Within r2SCAN, a two-dimensional structure of Bi₄Sb₄Se₇STe₄ (remark: doubtful: the cell and its end members may not have kept one structure) is found to have an energy of mixing from BiSbSe2Te and BiSbS2Te as such sheets of 0.675 meV/atom.
A two-dimensional structure of Bi₂Sb₂SeS₃Te₂ was studied in SevenNet-l3i5+D3(BJ) (machine-learned potential) (remark: doubtful: the cell and its end members may not have kept one structure), where its energy of mixing from BiSbSe2Te and BiSbS2Te as such sheets equals 0.039 meV/atom.